DFT results

## the gas-phase dissociative ionization e⁻ + Re(OMe) → Re⁺ + OCH3 + 2 e⁻
CCSD(T)//ωB97X-D3(BJ) results
remark: not checked against measurements
thermodynamic threshold (T = 0 K): 10.43 eV

## electron-impact dissociative attachment of C3H6 gas forming CH3CHCH and H⁻, parent molecule: propene
B2GP-PLYP-D3(BJ)//ωB97X-D3(BJ) results
remark: not checked against measurements
thermodynamic threshold (T = 0 K): 4.17 eV

## the gas-phase dissociative ionization e⁻ + WCl2Br → WCl2⁺ + Br + 2 e⁻
PBE0-D3(BJ)//ωB97X-D3(BJ) results
remark: not checked against measurements
thermodynamic threshold (T = 0 K): 11.84 eV

## the gas-phase dissociative electron attachment e⁻ + SbEt2 → SbEt⁻ + C2H5
CCSD(T)//ωB97X-D3(BJ) results
remark: not checked against measurements
thermodynamic threshold (T = 0 K): 1.03 eV

## the gas-phase dissociative ionization e⁻ + SiMe(SiH3) → Si(SiH3)⁺ + CH3 + 2 e⁻
B2GP-PLYP-D3(BJ)//ωB97X-D3(BJ) results
remark: not checked against measurements
thermodynamic threshold (T = 0 K): 10.57 eV

## the gas-phase dissociative ionization e⁻ + RuH2(CO)2 → RuH(CO)2⁺ + H + 2 e⁻
ωB97M-V//ωB97X-D3(BJ) results
remark: not checked against measurements
thermodynamic threshold (T = 0 K): 10.24 eV

## the gas-phase dissociative electron attachment e⁻ + CrH → Cr⁻ + H
B2GP-PLYP-D3(BJ)//ωB97X-D3(BJ) results
remark: not checked against measurements
thermodynamic threshold (T = 0 K): 1.66 eV

## reaction BCl3(AsH3)(g) + e⁻ → BCl3⁻(g) + AsH3(g)
r2SCAN-D4//ωB97X-D3(BJ) results
remark: not checked against measurements
thermodynamic threshold (T = 0 K): -0.72 eV